When the gas-phase reaction RuO4 + Si(NH2)4 → RuO3(NHSi(NH2)3)(OH) (second reactant: a molecular model of an amino group; surface modeled: silicon nitride) is calculated with PW6B95-D3(BJ)//ωB97X-D3(BJ) (remark: not checked against measurements; a species has a lower, rearranged form), the H(products) − H(reactants) at 298 K is 78.1 kJ/mol.
When the gas-phase reaction SiF3(NEtMe) → SiF3(NHMe) + C2H4 is calculated with ωB97M-V//PBE0-D3(BJ) (remark: not checked against measurements), the molar enthalpy of reaction, Δ_rH_m, at 298 K is 77.3 kJ/mol, the Gibbs energy change on reaction at 298 K and 1 bar is 27 kJ/mol, the Gibbs energy change on reaction at 500 K and 1 bar is -8 kJ/mol and the Gibbs energy change on reaction at 700 K and 1 bar is -42 kJ/mol.
When the gas-phase ligand exchange Ni(CH2CHCH2)2 + Si2H6 → NiH(CH2CHCH2) + CH2CHCH2SiH2SiH3 is calculated with PW6B95-D3(BJ)//ωB97X-D3(BJ) (remark: not checked against measurements), the H(products) − H(reactants) at 298 K is 142.5 kJ/mol.
When the gas-phase reaction Al(CH3CH(CH2)CH3)2(CH2CHCH2) → Al(CH3CH(CH2)CH3)(CH2CHCH2) + CH3CH(CH2)CH3 is calculated with r²SCAN+rVV10//PBE0-D3(BJ) (remark: not checked against measurements), the 298 K enthalpy of reaction is 278.9 kJ/mol.
We ran RPBE//PBE0-D3(BJ) on the gas-phase reaction CF3CHO → CF3CO + H (remark: not checked against measurements) and found that its 298 K enthalpy of reaction is 356.0 kJ/mol.
When the gas-phase reaction CoCl2 + NH3 → CoCl(NH2) + HCl is calculated with r²SCAN-D4//PBE0-D3(BJ) (remark: not checked against measurements), the molar enthalpy of reaction, Δ_rH_m, at 298 K is 96.1 kJ/mol.
When the gas-phase reaction Al(CH3CH(CH2)CH3)2(dmap) → Al(CH3NCH2CH(CH3)O)(CH3CH(CH2)CH3)2 + CH3 (dmap: 1-dimethylamino-2-propoxide) is calculated with PBE0-D3(BJ) (remark: not checked against measurements), the 298 K enthalpy of reaction is 307.4 kJ/mol and the reaction entropy at 298 K and 1 bar is 192 J/(mol K).
We ran r²SCAN-D4//PBE0-D3(BJ) on the gas-phase reaction RuCp(allyl)(CO) + NH3 → RuCp(NH2)(CO) + propene (remark: not checked against measurements) and found that its molar enthalpy of reaction, Δ_rH_m, at 298 K is 89.7 kJ/mol.
When the gas-phase reaction Al(CH3)3 + Si(OOH)(OSiH3)3 → Al(OOSi(OSiH3)3)(CH3)2 + CH4 (second reactant: a molecular model of a hydroperoxide; surface modeled: silica) is calculated with PBE0-D3(BJ)//ωB97X-D3(BJ) (remark: not checked against measurements; the new group bends back onto the metal, which a surface may not allow), the H(products) − H(reactants) at 298 K is -187.7 kJ/mol.
We ran ωB97M-V//PBE0-D3(BJ) on the gas-phase reaction GaMe2Cl + NH3 → GaMe2(NH2) + HCl (remark: not checked against measurements) and found that its molar enthalpy of reaction, Δ_rH_m, at 298 K is 85.0 kJ/mol, its Gibbs energy change on reaction at 298 K and 1 bar is 85 kJ/mol, its Gibbs energy change on reaction at 500 K and 1 bar is 85 kJ/mol and its Gibbs energy change on reaction at 700 K and 1 bar is 84 kJ/mol.
We ran r²SCAN-D4//PBE0-D3(BJ) on the gas-phase reaction TiI4 + H2 → TiHI3 + HI (remark: not checked against measurements) and found that its molar enthalpy of reaction, Δ_rH_m, at 298 K is 176.4 kJ/mol.
We ran optB88-vdW//PBE0-D3(BJ) on the gas-phase reaction Al(C2H5)Br2 → Al(C2H5)Br + Br (remark: not checked against measurements) and found that its 298 K enthalpy of reaction is 402.5 kJ/mol.
When the gas-phase reaction GaMe2(NHEt) → GaMe2(NH2) + C2H4 is calculated with ωB97M(2)//PBE0-D3(BJ) (remark: not checked against measurements), the molar enthalpy of reaction, Δ_rH_m, at 298 K is 67.4 kJ/mol.
When the gas-phase reaction Zr(CH3O)(MeCp)2(CH3) → Zr(CH3O)(MeCp)(CH3) + MeCp is calculated with RPBE//PBE0-D3(BJ) (remark: not checked against measurements), the 298 K enthalpy of reaction is 281.0 kJ/mol.
When the gas-phase reaction ZrH4 + NH3 → ZrH3(NH2) + H2 is calculated with PBE0-D3(BJ) (remark: not checked against measurements), the molar enthalpy of reaction, Δ_rH_m, at 298 K is -127.0 kJ/mol and the reaction entropy at 298 K and 1 bar is 8 J/(mol K).
When the gas-phase reaction Al(C2H5)2(EtCp) → Al(EtCp) + CH3CH2CH2CH3 is calculated with rev-vdW-DF2//PBE0-D3(BJ) (remark: not checked against measurements), the 298 K enthalpy of reaction is 6.7 kJ/mol.
When the gas-phase reaction TaI5 + SiH4 → TaHI4 + SiH3I is calculated with ωB97M(2)//PBE0-D3(BJ) (remark: not checked against measurements), the molar enthalpy of reaction, Δ_rH_m, at 298 K is 34.9 kJ/mol.
We ran r²SCAN+rVV10//PBE0-D3(BJ) on the gas-phase reaction NH2CH2CH2NH2 → CH2CH2NH2 + NH2 (remark: not checked against measurements) and found that its 298 K enthalpy of reaction is 330.0 kJ/mol.
When the gas-phase reaction RhCl(CO)2 + SiH4 → RhH(CO)2 + SiH3Cl is calculated with CCSD(T)//PBE0-D3(BJ) (remark: not checked against measurements), the molar enthalpy of reaction, Δ_rH_m, at 298 K is 2.8 kJ/mol.
We ran CCSD(T)//PBE0-D3(BJ) on the gas-phase reaction SiMe3(NEt2) → SiMe3(NHEt) + C2H4 (remark: not checked against measurements) and found that its molar enthalpy of reaction, Δ_rH_m, at 298 K is 69.8 kJ/mol.
We ran optB88-vdW//PBE0-D3(BJ) on the gas-phase reaction Al(CH3CH(CH2)CH3)2(MeCp) → Al(CH3CH(CH2)CH3)(MeCp)(CH3) + CH3CHCH2 (remark: not checked against measurements) and found that its 298 K enthalpy of reaction is 75.7 kJ/mol.
We ran CCSD(T)//PBE0-D3(BJ) on the gas-phase reaction CH3CH2NHCH3 → CH3CH2NH + CH3 (remark: not checked against measurements) and found that its 298 K enthalpy of reaction is 336.5 kJ/mol.
We ran ωB97M(2)//PBE0-D3(BJ) on the gas-phase reaction BMe3 + HF → BMe2F + CH4 and found that its molar enthalpy of reaction, Δ_rH_m, at 298 K is -150.5 kJ/mol.
When the gas-phase reaction CH3CH(CH3)CH(CH3)CH3 → 2 CH3CHCH3 is calculated with RPBE//PBE0-D3(BJ) (remark: not checked against measurements), the 298 K enthalpy of reaction is 271.6 kJ/mol.